Compound, Space group, Case, Method, Mean distance to the nearest neighbour [Å], Distance between the film's outermost nuclei [Å], Shortest distance between two atoms [Å]
Mg2Ta2O7 (010), No. 2, 10.3 Å film, HSE06, 1.908, 9.128, 1.825
SrRhZn (100), No. 129, 4.5 Å film, r2SCAN, 2.588, 2.795, 2.485